DFT results

Q: What does SevenNet-l3i5 (machine-learned potential) give for TiVSiGe [Pmm2, no. 25] (remark: doubtful: it relaxed to a cell whose proportions differ from the given one's by over 8%)?
A: The isotropic shear modulus μ (Hill approximation) is 49.59 GPa and the Young's modulus (Voigt–Reuss–Hill average) is 134.2 GPa.